Calculated properties

1. aqueous complexation reaction [Ti(H2O)6]³⁺ + C2H4NO2⁻ = [Ti(C2H5NO2)(OH)(H2O)4]²⁺ + H2O, ligand, in any protonation state: glycinate: ωB97M-V/SMD//B3LYP-D4 with 12 explicit outer waters (remark: this method missed its lab check; the method's mean absolute error on like measurements is 2.5 log units) log₁₀ K_bind (25 °C) 9.5, standard Gibbs free energy of reaction at 25 °C -54.1 kJ mol⁻¹
2. [Co(SO4)(H2O)5]⁺(aq) + SO4²⁻(aq) ⇌ [Co(SO4)2(H2O)4]⁻(aq) + H2O, ligand, in any protonation state: sulfate: ωB97M-V/SMD//B3LYP-D4 with no outer waters (remark: this method missed its lab check; the method's mean absolute error on like measurements is 9.3 log units) log₁₀ K_bind (25 °C) 15.3, standard Gibbs free energy of reaction at 25 °C -87.1 kJ mol⁻¹
3. aqueous complexation reaction [Ce(H2O)8]³⁺ + H2PO2⁻ = [Ce(H2PO2)(H2O)7]²⁺ + H2O, ligand, in any protonation state: hypophosphite: PBE0-D3(BJ)/SMD//B3LYP-D4 with 12 explicit outer waters (remark: the same calculation in ωB97M-V/SMD missed its lab check; the method's mean absolute error on like measurements is 3.3 log units) log₁₀ K_bind (25 °C) 4.1
4. solution-phase equilibrium H3SiO4⁻ + [Co(H3SiO4)(H2O)5]²⁺ ⇌ [Co(H3SiO4)2(H2O)4]⁺ + H2O (solvent: water), ligand, in any protonation state: silicate: PBE0-D3(BJ)/SMD//B3LYP-D4 with no outer waters (remark: the same calculation in ωB97M-V/SMD missed its lab check; the method's mean absolute error on like measurements is 10.0 log units) log₁₀ K_bind (25 °C) 17.2
5. displacement of 2 H2O from aqueous [Fe(H2O)6]³⁺ by one C8H4O4²⁻ ion to form [Fe(C8H4O4)(H2O)4]⁺, ligand, in any protonation state: phthalate: PBE0-D3(BJ)/SMD//B3LYP-D4 with 12 explicit outer waters (remark: the same calculation in ωB97M-V/SMD missed its lab check; the method's mean absolute error on like measurements is 3.3 log units) log₁₀ K_bind (25 °C) 8.4
6. solution-phase equilibrium C2H3O2⁻ + [VO(H2O)5]²⁺ ⇌ [VO(C2H3O2)(H2O)4]⁺ + H2O (solvent: water), ligand, in any protonation state: acetate: r2SCAN-D4/SMD//B3LYP-D4 with 12 explicit outer waters (remark: the same calculation in ωB97M-V/SMD missed its lab check; the method's mean absolute error on like measurements is 2.9 log units; a structure keeps a stray imaginary mode) log₁₀ K_bind (25 °C) 5.5
7. reaction [Ce(C2O4)(H2O)6]²⁺ + C2O4²⁻ ⇌ [Ce(C2O4)2(H2O)5] + H2O in aqueous solution, ligand, in any protonation state: oxalate: ωB97M-V/C-PCM//B3LYP-D4 with no outer waters (remark: the same calculation in ωB97M-V/SMD missed its lab check) log₁₀ K_bind (25 °C) 34.7
8. the aqueous equilibrium [Rh(H2O)6]³⁺ + NO3⁻ ⇌ [Rh(NO3)(H2O)5]²⁺ + H2O, ligand, in any protonation state: nitrate: ωB97M-V/SMD//B3LYP-D4 with 12 explicit outer waters (remark: this method missed its lab check; the method's mean absolute error on like measurements is 2.5 log units) log₁₀ K_bind (25 °C) 0.7, standard Gibbs free energy of reaction at 25 °C -3.9 kJ mol⁻¹
9. the aqueous equilibrium [Fe(H2O)6]³⁺ + C7H6N2 ⇌ [Fe(C7H6N2)(H2O)5]³⁺ + H2O, ligand, in any protonation state: benzimidazole: PBE0-D3(BJ)/SMD//B3LYP-D4 with no outer waters (remark: the same calculation in ωB97M-V/SMD missed its lab check; the method's mean absolute error on like measurements is 10.0 log units) log₁₀ K_bind (25 °C) 5.8
10. solution-phase equilibrium H2PO4⁻ + [Ce(H2PO4)(H2O)7]²⁺ ⇌ [Ce(H2PO4)2(H2O)6]⁺ + H2O (solvent: water), ligand, in any protonation state: phosphate: PBE0-D3(BJ)/SMD//B3LYP-D4 with 12 explicit outer waters (remark: the same calculation in ωB97M-V/SMD missed its lab check; the method's mean absolute error on like measurements is 3.3 log units) log₁₀ K_bind (25 °C) 5.1
11. complex formation equilibrium [Ru(H2O)6]³⁺ + C6H18N4 ⇄ [Ru(C6H18N4)(H2O)2]³⁺ + 4 H2O in aqueous medium, ligand, in any protonation state: triethylenetetramine: ωB97M-V/C-PCM//B3LYP-D4 with no outer waters (remark: the same calculation in ωB97M-V/SMD missed its lab check) log₁₀ K_bind (25 °C) 64.9
12. formation of [Ce(C6H4O2)2(H2O)4]⁻ from [Ce(C6H4O2)(H2O)7]⁺ and C6H4O2²⁻ in aqueous solution with release of 3 H2O, ligand, in any protonation state: catecholate: ωB97M-V/SMD//B3LYP-D4 with no outer waters (remark: this method missed its lab check; the method's mean absolute error on like measurements is 9.3 log units) log₁₀ K_bind (25 °C) 17.1, standard Gibbs free energy of reaction at 25 °C -97.7 kJ mol⁻¹
13. coordination of the C2H3O2⁻ anion to [Ru(C2H3O2)2(H2O)4]⁺ in water to yield neutral [Ru(C2H3O2)3(H2O)3] and release one H2O, ligand, in any protonation state: acetate: r2SCAN-D4/SMD//B3LYP-D4 with 12 explicit outer waters (remark: the same calculation in ωB97M-V/SMD missed its lab check; the method's mean absolute error on like measurements is 2.9 log units) log₁₀ K_bind (25 °C) 1.9
14. reaction of [In(C3H4N2)2(H2O)4]³⁺ with C3H4N2 in water to yield [In(C3H4N2)3(H2O)3]³⁺ and H2O, ligand, in any protonation state: imidazole: ωB97M-V/C-PCM//B3LYP-D4 with no outer waters (remark: the same calculation in ωB97M-V/SMD missed its lab check) log₁₀ K_bind (25 °C) 10.5
15. the aqueous equilibrium [Ce(H2O)8]³⁺ + C8H4O4²⁻ ⇌ [Ce(C8H4O4)(H2O)8]⁺, ligand, in any protonation state: phthalate: PBE0-D3(BJ)/SMD//B3LYP-D4 with no outer waters (remark: the same calculation in ωB97M-V/SMD missed its lab check; the method's mean absolute error on like measurements is 10.0 log units) log₁₀ K_bind (25 °C) 12.2
16. displacement of 2 H2O from aqueous [Mo(H2O)6]³⁺ by one C2H6O7P2²⁻ ion to form [Mo(C2H6O7P2)(H2O)4]⁺, ligand, in any protonation state: 1-hydroxyethane-1,1-diphosphonate: r2SCAN-D4/SMD//B3LYP-D4 with no outer waters (remark: the same calculation in ωB97M-V/SMD missed its lab check; the method's mean absolute error on like measurements is 10.1 log units) log₁₀ K_bind (25 °C) 23.6
17. stepwise complex formation reaction [Mn(H2O)6]²⁺ + Br⁻ ⇌ [MnBr(H2O)5]⁺ + H2O in aqueous medium: ωB97M-V/C-PCM//B3LYP-D4 with no outer waters (remark: the same calculation in ωB97M-V/SMD missed its lab check) log₁₀ K_bind (25 °C) 5.5
18. [La(C3H2O4)(H2O)8]⁺(aq) + C3H2O4²⁻(aq) ⇌ [La(C3H2O4)2(H2O)7]⁻(aq) + H2O, ligand, in any protonation state: malonate: ωB97M-V/SMD//B3LYP-D4 with 12 explicit outer waters (remark: this method missed its lab check; the method's mean absolute error on like measurements is 2.5 log units) log₁₀ K_bind (25 °C) 1.0, standard Gibbs free energy of reaction at 25 °C -5.8 kJ mol⁻¹
19. reaction of [Ir(H2O)6]³⁺ with C6H5N3 in water to yield [Ir(C6H5N3)(H2O)5]³⁺ and H2O, ligand, in any protonation state: benzotriazole: PBE0-D3(BJ)/SMD//B3LYP-D4 with no outer waters (remark: the same calculation in ωB97M-V/SMD missed its lab check; the method's mean absolute error on like measurements is 10.0 log units) log₁₀ K_bind (25 °C) 11.2
20. aqueous equilibrium [Pt(SO4)(H2O)3] + SO4²⁻ ⇌ [Pt(SO4)2(H2O)2]²⁻ + H2O, ligand, in any protonation state: sulfate: r2SCAN-D4/SMD//B3LYP-D4 with 12 explicit outer waters (remark: the same calculation in ωB97M-V/SMD missed its lab check; the method's mean absolute error on like measurements is 2.9 log units) log₁₀ K_bind (25 °C) 2.2
21. solution-phase equilibrium H2PO4⁻ + [Ba(H2O)9]²⁺ ⇌ [Ba(H2PO4)(H2O)8]⁺ + H2O (solvent: water), ligand, in any protonation state: phosphate: r2SCAN-D4/SMD//B3LYP-D4 with no outer waters (remark: the same calculation in ωB97M-V/SMD missed its lab check; the method's mean absolute error on like measurements is 10.1 log units) log₁₀ K_bind (25 °C) -0.1
22. formation of the neutral complex [Co(C4H5NO4)(H2O)3] from [Co(H2O)6]²⁺ and C4H5NO4²⁻ with release of 3 H2O in aqueous solution, ligand, in any protonation state: L-aspartate: ωB97M-V/SMD//B3LYP-D4 with 12 explicit outer waters (remark: this method missed its lab check; the method's mean absolute error on like measurements is 2.5 log units) log₁₀ K_bind (25 °C) 13.4, standard Gibbs free energy of reaction at 25 °C -76.7 kJ mol⁻¹
23. formation of [Cr(C6H4O2)2(H2O)2]⁻ from [Cr(C6H4O2)(H2O)4]⁺ and C6H4O2²⁻ in aqueous solution with release of 2 H2O, ligand, in any protonation state: catecholate: ωB97M-V/SMD//B3LYP-D4 with no outer waters (remark: this method missed its lab check; the method's mean absolute error on like measurements is 9.3 log units) log₁₀ K_bind (25 °C) 31.4, standard Gibbs free energy of reaction at 25 °C -179.1 kJ mol⁻¹
24. complexation equilibrium [Pt(C2O4)(H2O)2](aq) + C2O4²⁻(aq) ⇌ [Pt(C2O4)2]²⁻(aq) + 2 H2O, ligand, in any protonation state: oxalate: DLPNO-CCSD(T)/CBS//B3LYP-D4 plus ωB97M-V/SMD solvation with no outer waters (remark: the same calculation in ωB97M-V/SMD missed its lab check; the method's mean absolute error on like measurements is 9.5 log units) log₁₀ K_bind (25 °C) 18.9